Computed values

A (001) slab of YMoO₃ (space group Pnma) (10.4 Å slab) was studied in HISS (remark: not the ground state), where its highest spin moment of any atom equals 1.964 μ_B.
Within r2SCAN+SOC, CaHgI₂ (space group R3̄m) is found to have a CBM effective mass of 0.94 mₑ.
RhWO₅ (space group Pmma) was studied in r2SCAN meta-GGA, where its volume per atom equals 11.4 Å³ per atom.
Within r2SCAN meta-GGA, Ba₂VS₄ (space group I4/mmm) is found to have a density of states N(E) averaged over approximately EF ± 0.4 eV of 0.417 states/eV per atom, a spin polarisation of the electronic states near the Fermi level of 78.05 % and a highest spin moment of any atom of 1.158 μ_B.
Within GGA-PBEsol, MgLaCd (space group Cmcm) is found to have a volume per atom of 25.3 Å³ per atom.
Sc substituting for Nb (site 4 of 4) in Nb15Rh (space group Pm-3m) (1 in 30) was studied in r2SCAN meta-GGA, where its density of states N(E) averaged over approximately EF ± 0.4 eV equals 1.126 states/eV per atom.
Within HISS, BaAgBiTe3 (space group P21/m) is found to have a calculated minimum direct energy gap of 1.563 eV.
Within r2SCAN meta-GGA, the (110) surface of LaSO (space group Cmce) (8.0 Å film) is found to have a ⟨dNN⟩ of 2.197 Å, a geometric slab thickness excluding atomic radii of 7.215 Å and a shortest nearest-neighbor distance of 2.087 Å.